First-principles data

| compound | space group | case | method | remark | result |
|---|---|---|---|---|---|
| SiO₂ (amorphous, free surface OH: 1.4 nm⁻²) | - | etch step (*O)3Si(OH) + HF(g) + H2O(g) → (*O)2SiF(OH) + *OH + H2O(g) (HF breaking the Si-O back bond, with H2O as the proton's relay), at the Si atom initially coordinated to four O atoms at 1.62, 1.63, 1.65 and 1.66 Å, breaking the 1.66 Å bond, 1.45 nm² supercell | r²SCAN+rVV10 | not checked against measurements; one patch of a glass that a learned potential made; one site of one small amorphous model; other bonds change too; the surface is metastable, as it has a lower form | E(separated products) − E(separated reactants) -2.09 eV; desorption energy of the gas-phase product 0.70 eV |
| Si2N2O | Cmc21 | C on N's site, charge 0, spin 1/2, about C1 symmetry, nucleus: Si with 1 O at 1.63 Å, 2 N at 1.72 to 1.73 Å and 1 C at 1.80 Å, 1.8 Å from the atom with the most spin, mean of 2 alike | DD-PBE0 on HSE06 geometries | - | Voronoi spin population of the atom 0.016 electrons |